Computed values

Calculations on Y2Ni4Ga3Sn [P-4m2] with DFT-r2SCAN yield a worst-axis resistivity scaling figure of merit ρ0 × λ of 20.2 ×10⁻¹⁶ Ω m² and a transport spin polarisation of 13 %.
Calculations on Y2Au6Al3 [R-3c] with DFT-r2SCAN yield an average Bader charge of Y of 1.87 e, an average Bader charge of Au of -1.50 e and an average Bader charge of Al of 1.76 e.